{"formula": "Tl4CrSe4", "sg": "C2/m", "xc": "r2SCAN+SOC", "magnetic anisotropy constant K [MJ/m³]": 0.16}
{"formula": "Rh3Pt7", "sg": "C2/m", "xc": "r2SCAN+SOC", "magnetic anisotropy constant K [MJ/m³]": 1.31, "MCA energy [meV per magnetic atom]": 0.41, "anisotropy field [T]": 7.6, "magnetic hardness parameter": 2.96, "upper bound on (BH)_max [kJ/m³]": 37}
{"formula": "NiRhIr2", "sg": "I-4m2", "xc": "r2SCAN+SOC", "magnetic anisotropy constant K [MJ/m³]": 2.14, "MCA energy [meV per magnetic atom]": 0.71, "anisotropy field [T]": 21, "magnetic hardness parameter": 6.25, "upper bound on (BH)_max [kJ/m³]": 14}
{"formula": "Sc5CoIn4", "sg": "P4/mmm", "xc": "r2SCAN+SOC", "magnetic anisotropy constant K [MJ/m³]": -0.0013, "MCA energy [meV per magnetic atom]": -0.0017}
{"formula": "K2ScCrS4", "sg": "P2/m", "xc": "r2SCAN+SOC", "magnetic anisotropy constant K [MJ/m³]": 0.010, "MCA energy [meV per magnetic atom]": 0.011}
{"formula": "Y2MnIr4P3", "sg": "P-4m2", "xc": "r2SCAN+SOC", "magnetic anisotropy constant K [MJ/m³]": 4.64, "MCA energy [meV per magnetic atom]": 4.7}
{"formula": "YNbFe2", "sg": "P4/mmm", "xc": "r2SCAN+SOC", "magnetic anisotropy constant K [MJ/m³]": 1.07, "MCA energy [meV per magnetic atom]": 0.24}
{"formula": "Ti5Mn4Rh", "sg": "P4/mmm", "xc": "r2SCAN+SOC", "magnetic anisotropy constant K [MJ/m³]": 0.042, "MCA energy [meV per magnetic atom]": 0.0091}
{"formula": "Sc3FeAl3Ge2", "sg": "P-62m", "xc": "r2SCAN+SOC", "magnetic anisotropy constant K [MJ/m³]": 0.071, "MCA energy [meV per magnetic atom]": 0.067}
{"formula": "Mn(BH4)2", "sg": "I41/acd", "xc": "r2SCAN+SOC", "magnetic anisotropy constant K [MJ/m³]": -0.033, "MCA energy [meV per magnetic atom]": -0.018}
{"formula": "RbCuMnS2", "sg": "I-4m2", "xc": "r2SCAN+SOC", "magnetic anisotropy constant K [MJ/m³]": -0.12, "MCA energy [meV per magnetic atom]": -0.081}
{"formula": "CaCoIrP2", "sg": "I-4m2", "xc": "r2SCAN+SOC", "magnetic anisotropy constant K [MJ/m³]": 0.74, "MCA energy [meV per magnetic atom]": 0.35}
{"formula": "V5Zn", "sg": "Cmmm", "xc": "r2SCAN+SOC", "magnetic anisotropy constant K [MJ/m³]": 0.087, "MCA energy [meV per magnetic atom]": 0.015}
{"formula": "MgCoRh2", "sg": "P4/mmm", "xc": "r2SCAN+SOC", "magnetic anisotropy constant K [MJ/m³]": 0.0012, "MCA energy [meV per magnetic atom]": 0.0004}
{"formula": "Co5Pd", "sg": "C2/m", "xc": "r2SCAN+SOC", "magnetic anisotropy constant K [MJ/m³]": 0.70, "MCA energy [meV per magnetic atom]": 0.061, "anisotropy field [T]": 1.1, "magnetic hardness parameter": 0.58, "upper bound on (BH)_max [kJ/m³]": 522}
{"formula": "CoNi", "sg": "Pnma", "xc": "r2SCAN+SOC", "magnetic anisotropy constant K [MJ/m³]": 0.19, "MCA energy [meV per magnetic atom]": 0.013, "anisotropy field [T]": 0.35, "magnetic hardness parameter": 0.35, "upper bound on (BH)_max [kJ/m³]": 293, "measured": "Co0.5Ni0.5 (alloy, Fm-3m): magnetic anisotropy constant = -0.0108 MJ/m³ (293 K, K1; composition in %)"}
{"formula": "Mn2CoIr9", "sg": "P4/mmm", "xc": "r2SCAN+SOC", "magnetic anisotropy constant K [MJ/m³]": -6.21, "MCA energy [meV per magnetic atom]": -2.1}
{"formula": "TiCoPdGa", "sg": "F-43m", "xc": "r2SCAN+SOC", "magnetic anisotropy constant K [MJ/m³]": -0.028, "MCA energy [meV per magnetic atom]": -0.0097}
{"formula": "BaFe2F8", "sg": "C2", "xc": "r2SCAN+SOC", "magnetic anisotropy constant K [MJ/m³]": 0.0077, "MCA energy [meV per magnetic atom]": 0.0037}
{"formula": "Hf4Co2IrCu", "sg": "R-3m", "xc": "r2SCAN+SOC", "magnetic anisotropy constant K [MJ/m³]": 0.070, "MCA energy [meV per magnetic atom]": 0.029}
{"formula": "C28H30MnN6O8S2", "sg": "P-1", "xc": "r2SCAN+SOC", "magnetic anisotropy constant K [MJ/m³]": 0.0049, "MCA energy [meV per magnetic atom]": 0.023}
{"formula": "BaCrS2", "sg": "P4/nmm", "xc": "r2SCAN+SOC", "magnetic anisotropy constant K [MJ/m³]": 0.17, "MCA energy [meV per magnetic atom]": 0.10}
{"formula": "MnNi2Pd9", "sg": "P4/mmm", "xc": "r2SCAN+SOC", "magnetic anisotropy constant K [MJ/m³]": -0.47, "MCA energy [meV per magnetic atom]": -0.17}
{"formula": "CrRh2Au", "sg": "P4/mmm", "xc": "r2SCAN+SOC", "magnetic anisotropy constant K [MJ/m³]": -0.40, "MCA energy [meV per magnetic atom]": -0.15}
{"formula": "Cu9Fe9S16", "sg": "P-42m", "xc": "r2SCAN+SOC", "magnetic anisotropy constant K [MJ/m³]": 0.084, "MCA energy [meV per magnetic atom]": 0.034}
{"formula": "YWFe6Co5", "sg": "Imm2", "xc": "r2SCAN+SOC", "magnetic anisotropy constant K [MJ/m³]": 1.05, "MCA energy [meV per magnetic atom]": 0.10, "anisotropy field [T]": 1.6, "magnetic hardness parameter": 0.71, "upper bound on (BH)_max [kJ/m³]": 513}
{"formula": "Co2Zn", "sg": "I4/mmm", "xc": "r2SCAN+SOC", "magnetic anisotropy constant K [MJ/m³]": -2.25, "MCA energy [meV per magnetic atom]": -0.25}
{"formula": "ZrVSn", "sg": "P4/nmm", "xc": "r2SCAN+SOC", "magnetic anisotropy constant K [MJ/m³]": 0.27}
{"formula": "TlSn2VCl8", "sg": "P-1", "xc": "r2SCAN+SOC", "magnetic anisotropy constant K [MJ/m³]": 0.013, "MCA energy [meV per magnetic atom]": 0.027}
{"formula": "Zr5CoZn4", "sg": "P4/mmm", "xc": "r2SCAN+SOC", "magnetic anisotropy constant K [MJ/m³]": 0.036, "MCA energy [meV per magnetic atom]": 0.040}
{"formula": "V4Mn5Si", "sg": "P4/mmm", "xc": "r2SCAN+SOC", "magnetic anisotropy constant K [MJ/m³]": -0.47}
{"formula": "TiFeCoSn", "sg": "F-43m", "xc": "r2SCAN+SOC", "magnetic anisotropy constant K [MJ/m³]": -0.44, "MCA energy [meV per magnetic atom]": -0.076}